HfWO4 (space group P21/c), under uniaxial strain of -0.5% in the [010] direction / DFT-LDA / unit-cell parameter a 5.673 angstrom / lattice parameter b 4.782 angstrom / c-axis length 5.713 angstrom / calculated density 10.20 g/cc / average nearest-neighbor distance 1.996 angstrom / minimum first-shell distance around Hf 2.034 angstrom